We ran r²SCAN on TiCd (space group No. 129) and found that its CIELAB lightness L* is 81, its CIE a* is -5, its colour coordinate b* is 5 and its metric chroma C*ab is 7. We ran r²SCAN on Y4Ru2In5 (space group No. 10) and found that its CIELAB lightness L* is 79, its CIE a* is 2, its colour coordinate b* is 9 and its metric chroma C*ab is 9. When Sc5Sn (space group Cmmm) is calculated with r²SCAN, the CIELAB lightness L* is 75, the CIE a* is 2, the colour coordinate b* is 5 and the metric chroma C*ab is 5. When β-NiZn (space group Pm-3m) is calculated with r²SCAN, the CIELAB lightness L* is 81, the CIE a* is -3, the colour coordinate b* is 13 and the metric chroma C*ab is 14.